Computed values

PBEsol ΔSCF on HSE06 geometries run on SiO2 on Si(110), Si atom (bonded to 4 O at 1.57 to 1.74 Å; 2.3 Å from the defect's centre; 2.3 Å into the amorphous SiO2 from the interface) at interstitial H (charge +1; 1.2 Å into the amorphous SiO2 from the interface) in a stack (remark: atoms' shifts narrowly missed their lab check; one small model of the interface; the frozen core made Si's shifts 12% too large in test molecules) finished: core-level Si 2p binding-energy shift (relative to the same atom without the defect) = 1.26 eV, initial-state part of the Si 2p shift (relative to the same atom without the defect) = 1.26 eV, final-state (screening) part of the Si 2p shift (relative to the same atom without the defect) = 0.00 eV